Calculated properties

Q: What does RPBE//r2SCAN+rVV10 give for the reaction Zr(acac)2* + F* + Hacac(g) → Zr(acac)3* + HF(g) at a top Zr atom (originally bonded to 6 F) on amorphous-state ZrF₄ (in-plane supercell area: 1.39 nm2) (remark: not checked against measurements; a state may be metastable; crowded by its periodic images; one site of one small amorphous model)?
A: The reaction energy of the ligand's uptake is 1.92 eV.

Q: What does r2SCAN with HSE06 band edges give for erbium substituting for aluminum in cubic ordered In₀.₂₅Al₀.₇₅As (P4̄3m, no. 215) (ordered alloy, under the most favorable growth conditions for the defect, Δμ_Er = -3.52 eV and Δμ_Al = -1.25 eV relative to the elemental phases) (remark: the defect may not keep this charge in a larger cell; the guest's 4f shell is frozen; not checked against measurements)?
A: The formation energy with Fermi level at valence band top (charge -1) is 4.28 eV and the formation energy with Fermi level at valence band top (charge -2) is 7.03 eV.

Q: What does HSE06 give for Mn substitution at Mo paired with a neighbouring H adatom, free-standing 2D 2H-MoTe₂ (remark: the same atoms are lower as another defect; such values missed their lab check)?
A: The transition level above valence band (+1/0) is 0.32 eV, the transition level below conduction band (+1/0) is 1.25 eV, the transition level relative to the vacuum level (+1/0) is -4.90 eV, the transition level above valence band (0/-1) is 0.85 eV, the transition level below conduction band (0/-1) is 0.71 eV and the transition level relative to the vacuum level (0/-1) is -4.36 eV.

Task: estimate the PBEsol on HSE06 geometries result for molybdenum substituting for zirconium in monoclinic ZrO₂ (charge -1, spin 3/2, about C1 symmetry, nucleus: Mo with 6 O at 2.03 to 2.25 Å, part of the defect and with the most spin) (remark: not checked against measurements).
Answer: quadrupole coupling eQVzz/h of ⁹⁵Mo -1.07 MHz

Q: What does LAK ΔSCF on r2SCAN geometries give for an In atom (neighbours O at 2.03, 2.07, 2.08 and 2.11 Å; nearest metal Ga at 3.32 Å; 2.54 Å from the defect) at interstitial H (charge +1; as a hydroxyl; nearest metals In at 2.5 Å, In at 2.5 Å, In at 2.7 Å, Zn at 3.0 Å and In at 3.3 Å) in amorphous In-Ga-Zn-O (In:Ga:Zn = 2:1:2) (remark: not checked against measurements; a learned potential made the glass; without the cell's charged background, about 0.2 eV higher per unit of positive charge)?
A: The core-level In 3d binding-energy shift (relative to its element's mean in the defect-free film) is 0.60 eV.

Task: estimate the HSE06 result for a nitrogen vacancy complexed with beryllium substituting for boron in cubic BN (F4̄3m, no. 216) (charge +1, spin 1/2, about C3v symmetry, nucleus: B with 3 N at 1.49 Å, with the most spin, mean of 3 alike) (remark: in a test radical the isotropic part was over 25% off the all-electron value).
Answer: isotropic ¹¹B hyperfine coupling a 14.7 MHz and axial ¹¹B hyperfine coupling b (A∥ = a + 2b) 11.1 MHz

Q: What does PBEsol on HSE06 geometries give for titanium substituting for aluminum complexed with silicon substituting for aluminum in wurtzite AlN (charge -1, spin 3/2, about C1 symmetry, nucleus: Ti with 4 N at 2.07 to 2.24 Å, part of the defect and with the most spin) (remark: transition-metal guests' couplings missed their lab check; much of the isotropic part may be the PAW potential's error; the orbital term is left out, and may be large)?
A: The isotropic ⁴⁷Ti hyperfine coupling a is 6.38 MHz.

Q: What does G0W0@ωB97X-D3(BJ)//ωB97X-D3(BJ) give for gaseous SbCl2Br (name: bromodichloroantimony) (remark: not checked against measurements)?
A: The binding energy of occupied level 2 (counted from the highest, with levels of like energy grouped) is 11.1 eV, the binding energy of occupied level 3 (counted from the highest, with levels of like energy grouped) is 11.8 eV, the binding energy of occupied level 4 (counted from the highest, with levels of like energy grouped) is 12.2 eV, the binding energy of occupied level 5 (counted from the highest, with levels of like energy grouped) is 13.1 eV, the binding energy of occupied level 6 (counted from the highest, with levels of like energy grouped) is 13.7 eV and the binding energy of occupied level 7 (counted from the highest, with levels of like energy grouped) is 14.0 eV.

Q: What does r2SCAN with HSE06 band edges give for the manganese interstitial in cubic ordered Ga₀.₈₇₅Al₀.₁₂₅As (F4̄3m, no. 216) (ordered phase of the alloy) (remark: a lower state may be missing)?
A: The zero phonon line (hole capture at charge +1) is 0.94 eV, the relaxation energy (hole capture at charge +1) is 0.51 eV and the emission width at 300 K (hole capture at charge +1) is 0.39 eV.

Task: estimate the r2SCAN+rVV10 result for the band of the S-C stretch of CH2 bonded to C and S (one mode per cell) at the reacting site after the step EtSH → SEt* + H* (EtSH dissociates at a bond to H) on pristine Co(0001) slab (slab model with a cell area of 0.8 nm²) (remark: such values missed their lab check in r2SCAN+rVV10; the product may have lower forms).
Answer: harmonic wavenumber 603 cm-1 and harmonic wavenumber with D in place of H 574 cm-1

Q: What does r2SCAN+rVV10 give for the band of the Si-O stretch of OH bonded to Si (mixed with the motion of the slab's own bonds; 3 modes per cell) at the reacting site after the step Mo(CO)6 → Mo(CO)5* + CO on hydroxylated (101) face of α-cristobalite SiO₂ with 4.9 OH nm⁻² present as single silanols (slab model with a cell area of 1.6 nm²) (remark: such values missed their lab check in r2SCAN+rVV10; the product may have lower forms)?
A: The harmonic wavenumber (intensity-weighted mean) is 951 cm-1 and the harmonic wavenumber with D in place of H is 940 cm-1.

Task: estimate the PBEsol ΔSCF on r2SCAN+rVV10 geometries result for an N atom (in H3N2; bonded to 2 H and N, and to Ti of the surface; accepting an H bond from O) of the adsorbed product of the step OH* + N2H4 → NHNH2* + H2O on hydroxylated anatase TiO2(001), with 4.7 terminal OH per nm² (coverage 0.78 per nm²) (remark: the real surface's full reconstruction is left out; the product may have lower forms).
Answer: core-level N 1s binding energy (from the vacuum level of the adsorbate-free surface, calibrated to one measured line) 406.28 eV

Q: What does LAK on r2SCAN geometries give for an O atom (bonded to 3 Ga; 2.64 Å from the defect) at an O vacancy holding one H (charge +1; as H on metal; the missing O was bonded to 3 Ga; nearest metals Ga at 1.6 Å, Ga at 2.8 Å, Ga at 3.0 Å, Ga at 3.1 Å and Ga at 3.3 Å) in glassy Ga₂O₃ (remark: such values missed their lab check; a learned potential made the glass)?
A: The quadrupole coupling C_Q of ¹⁷O is 4.72 MHz.

Q: What does PBEsol give for hexagonal V₂AlC (P6₃/mmc, no. 194) (MAX phase, [21̄1̄0] uniaxial tension, transverse stresses relaxed)?
A: The true tensile stress (at 1% tensile strain) is 3.12 GPa, the true tensile stress (at 2.5% tensile strain) is 7.45 GPa, the true tensile stress (at 5% tensile strain) is 13.9 GPa, the true tensile stress (at 7.5% tensile strain) is 19.2 GPa, the true tensile stress (at 10% tensile strain) is 23.6 GPa and the true tensile stress (at 12.5% tensile strain) is 27.0 GPa.

Q: What does r2SCAN give for the copper interstitial complexed with magnesium substituting for aluminum in alpha-Al₂O₃ (R3̄c, no. 167) (charge 0, atom: Mg with 6 O at 1.94 to 2.09 Å, 1 Cu at 2.15 Å and 1 Al at 2.48 Å, part of the defect)?
A: The Bader charge of Mg (ground state) is 1.64 e.

Task: estimate the r2SCAN ΔSCF on r2SCAN+rVV10 geometries result for a surface O atom (bonded to H, and to Ti of the adsorbate; accepting an H bond from O; 0.8 Å above the adsorbate-free surface's top heavy atom) beside reacted Ti(OMe)4 (turned into C4H13O5Ti (with OH from the slab, on Si)) on (2×1)-reconstructed Si(100) surface with one Si–OH and one Si–H per dimer, all Si–OH on the same side of the row (surface concentration Γ = 0.85 nm⁻²) (remark: its lab check passed, but had no case like this; the surface is metastable, as it has a lower form; other products may be lower).
Answer: core-level O 1s binding energy (from the vacuum level of the adsorbate-free surface, calibrated to one measured line) 535.66 eV

Task: estimate the r2SCAN result for InAlP₂, P-4m2 phase, with 3.12% of P replaced by O (6.8 × 10^20 cm^-3) (ordered alloy, periodic dopants in charge state q = 0, undoped lattice parameters from r2SCAN, w/o SOC) (remark: not checked against measurements).
Answer: shift on doping of the lowest level into which the conduction band edge splits (majority spin) 0.035 eV, spectral weight of the lowest level into which the conduction band edge splits (majority spin) 50 %, shift on doping of the second-lowest level into which the conduction band edge splits (majority spin) 0.119 eV and spectral weight of the second-lowest level into which the conduction band edge splits (majority spin) 37 %

Task: estimate the r2SCAN result for an O atom (bonded to 2 Ga and 1 Zn; 3.31 Å from the defect) at an O vacancy (charge +2; the missing O was bonded to 2 In and 1 Ga; nearest metals In at 1.7 Å, Ga at 2.1 Å, In at 2.5 Å, Ga at 2.8 Å and Zn at 3.0 Å) in amorphous In-Ga-Zn-O (In:Ga:Zn = 2:3:1) (remark: such values missed their lab check; a learned potential made the glass; includes a lasting rearrangement of the glass).
Answer: quadrupole coupling C_Q of ¹⁷O 5.64 MHz and field-gradient asymmetry η 0.43

Q: What does r2SCAN+rVV10 give for a lone W adatom on two epitaxial Cu monolayers strained to the in-plane lattice of the underlying Ir(111) (remark: the adatom is metastable, as it's lower once it enters or rearranges the surface; it's partly embedded in the top layer; functionals disagree on its spin; the added element's arrangement is assumed)?
A: The energy change on exchange with a surface atom is -1.519 eV.

Task: estimate the r2SCAN+rVV10//rev-vdW-DF2 result for the dissociation of adsorbed SiH₂Cl₂ into adsorbed SiH₂Cl and Cl on the Co/Si-terminated CoSi₂(110) surface (remark: not checked against measurements).
Answer: reaction energy (each species adsorbed separately) -1.22 eV

Task: estimate the TASK on r2SCAN geometries result for InN (P63mc) with Sn on 6.25% of the In sites (2.0×10²¹ cm⁻³) (periodic array of neutral dopants, at the undoped r2SCAN lattice, no spin-orbit coupling) (remark: the same calculation in HSE06 missed its lab check).
Answer: computed change in the band gap (undoped host with as many electrons in jellium) -0.103 eV, rise of the absorption edge (undoped host with as many electrons in jellium) 2.265 eV, optical effective mass (undoped host with as many electrons in jellium) 0.525 m_e and unscreened plasma energy (undoped host with as many electrons in jellium) 2.29 eV

Task: estimate the PBEsol on HSE06 geometries result for a gallium vacancy complexed with indium substituting for gallium in wurtzite GaN (charge 0, spin 3/2, about Cs symmetry, nucleus: In with 4 N at 2.06 to 2.15 Å, part of the defect, 3.22 Å from the atom with the most spin) (remark: the isotropic part lacks core polarization).
Answer: isotropic ¹¹⁵In hyperfine coupling a -30.1 MHz and axial ¹¹⁵In hyperfine coupling b (A∥ = a + 2b) 1.10 MHz

Task: estimate the LAK on r2SCAN geometries result for α-Ga2O3 (R-3c) with Ti on 3.12% of the Ga sites (1.3×10²¹ cm⁻³) (periodic array of neutral dopants, at the undoped r2SCAN lattice, site symmetry 1, no spin-orbit coupling) (remark: not checked against measurements; another form is close in energy, and other methods may prefer it).
Answer: mean energy of the third-lowest minority-spin Ti d level in the conduction band (above the valence band edge) 7.40 eV, bottom of the third-lowest minority-spin Ti d level in the conduction band (above the valence band edge) 7.27 eV, top of the third-lowest minority-spin Ti d level in the conduction band (above the valence band edge) 7.53 eV, filling of the third-lowest minority-spin Ti d level in the conduction band 0.0 % and share on Ti of the third-lowest minority-spin Ti d level in the conduction band 35 %

Task: estimate the PBEsol result for cubic NiSi₂ (Fm3̄m, no. 225) (CaF2-type, under pure shear stress on (001) along [100]).
Answer: true shear stress (at 1.4% shear strain) 1.12 GPa, true shear stress (at 3.5% shear strain) 2.65 GPa, true shear stress (at 7% shear strain) 4.78 GPa, true shear stress (at 10.5% shear strain) 6.64 GPa, true shear stress (at 14% shear strain) 8.36 GPa and true shear stress (at 17.5% shear strain) 9.30 GPa